DFT results

r2SCAN gives an In atom (neighbours O at 2.09, 2.11, 2.14, 2.14 and 2.29 Å; nearest metal Ga at 3.08 Å; 3.05 Å from the defect) at an O vacancy holding two H (charge +1; as H2; the missing O was bonded to 1 Ga and 2 Zn; nearest metals Ga at 1.8 Å, Zn at 2.6 Å, Zn at 2.8 Å, In at 3.1 Å and Ga at 3.7 Å) in low-density amorphous InGaZnO₄ (4.75 g/cm³) (remark: not checked against measurements; a learned potential made the glass; the structure isn't a minimum in HSE06; this method's Ga and In couplings were 30 to 70% too small in two measured radicals; the isotropic part lacks core polarization; this form is never the stable one in HSE06) an isotropic ¹¹⁵In HFCC of -22.9 MHz, a smallest-magnitude principal value of the ¹¹⁵In hyperfine tensor of -20.6 MHz, a ¹¹⁵In A-tensor principal value (middle by absolute value) of -23.3 MHz and a ¹¹⁵In hyperfine interaction along the principal axis of strongest coupling of -24.8 MHz.